DFT results

At the SOGGA level, CoLiSi2O6 [#146] shows an atomic volume of 7.9 Å3/atom.

According to LDA, Au2AgCu2Sn2 [C2/m] has an atomic volume of 17.3 Å3/atom.